Computed values

Hf4GaSnN2 (P-6m2) by r²SCAN+SOC → DOS within ~0.2 eV of E_F 0.378 states/eV per atom
BaSi2 (P6/mmm), -0.5% uniaxial strain along [11-20] by DFT (PBEsol) → DOS within ~0.2 eV of E_F 0.580 states/eV per atom, mean Fermi speed 5.491 10⁵ m/s, strain energy 0.067 meV/atom, uniaxial tensile stress (negative in compression) -0.222 GPa
ScCoZn (Imma) by MGGAC → DOS within ~0.2 eV of E_F 0.592 states/eV per atom
HfTiMnAu (P4mm), in the HfTiMnNi lattice by HSE03 → DOS within ~0.2 eV of E_F 0.593 states/eV per atom, mean Fermi speed 4.030 10⁵ m/s
Nb3Ag2 (I4/mmm) by r²SCAN+SOC → DOS within ~0.2 eV of E_F 0.644 states/eV per atom
VWS3Se (P3m1), in the TaWS3Se lattice by DFT (LDA) → DOS within ~0.2 eV of E_F 0.447 states/eV per atom, degree of spin polarisation around E_F -19.30 %, maximum local spin moment 0.462 Bohr magnetons
Cu3AuAl4 (P4/mmm), on the lattice of Rh3AuAl4 by MS0 → DOS within ~0.2 eV of E_F 0.275 states/eV per atom
In2Ga2AsBi3 (Pmm2), in the In2Ga2AsSb3 lattice by DFT (PBEsol) → DOS within ~0.2 eV of E_F 0.095 states/eV per atom